Formula & Space group & Method & Result \\
\hline
ZrMoGe4 & P4/mmm & r²SCAN & logarithmic moment ω_log of the Eliashberg spectral function at the r2SCAN level 14.2 meV; λL (clean limit, r2SCAN) 52 nm; ξ0 (clean limit, r2SCAN) 386 nm; relative width of the superconducting gap distribution on the Fermi surface (r2SCAN functional) 144 %; r2SCAN-calculated λ × mean-squared phonon energy 161 meV² \\
HgRa & Cmcm & r²SCAN & logarithmic moment ω_log of the Eliashberg spectral function at the r2SCAN level 4.9 meV; λL (clean limit, r2SCAN) 73 nm; ξ0 (clean limit, r2SCAN) 1191 nm; λ⟨ω²⟩ 16 meV² \\
Pd2ScSi & Cmcm & r²SCAN & logarithmic moment ω_log of the Eliashberg spectral function at the r2SCAN level 15.9 meV; r2SCAN-calculated λ × mean-squared phonon energy 155 meV² \\
W2LuC3 & P63/mmc & r²SCAN & logarithmic moment ω_log of the Eliashberg spectral function at the r2SCAN level 31.9 meV; λL (clean limit, r2SCAN) 58 nm; ξ0 (clean limit, r2SCAN) 69 nm; relative width of the superconducting gap distribution on the Fermi surface (r2SCAN functional) 42 %; r2SCAN-calculated λ × mean-squared phonon energy 1454 meV² \\
hexagonal tantalum diboride & - & r²SCAN & logarithmic moment ω_log of the Eliashberg spectral function at the r2SCAN level 19.4 meV; λL (clean limit, r2SCAN) 31 nm; ξ0 (clean limit, r2SCAN) 39 nm; relative width of the superconducting gap distribution on the Fermi surface (r2SCAN functional) 48 %; r2SCAN-calculated λ × mean-squared phonon energy 1675 meV² \\
YSc2Se3 & P-3m1 & r²SCAN & logarithmic moment ω_log of the Eliashberg spectral function at the r2SCAN level 9.7 meV; λL (clean limit, r2SCAN) 52 nm; ξ0 (clean limit, r2SCAN) 42 nm; relative width of the superconducting gap distribution on the Fermi surface (r2SCAN functional) 58 %; r2SCAN-calculated λ × mean-squared phonon energy 185 meV² \\
Na2Pt3P & R-3m & r²SCAN & logarithmic moment ω_log of the Eliashberg spectral function at the r2SCAN level 13.2 meV; λL (clean limit, r2SCAN) 45 nm; ξ_clean 1863 nm; r2SCAN-calculated λ × mean-squared phonon energy 130 meV² \\
BiSn3Hg4Ra8 & Pm-3m & r²SCAN & logarithmic moment ω_log of the Eliashberg spectral function at the r2SCAN level 5.3 meV; r2SCAN-calculated λ × mean-squared phonon energy 11 meV² \\